Computed values

r2SCAN meta-GGA run on Hf2Mn3Al (space group P63/mmc), no spin finished: computed band gap = 0.0 eV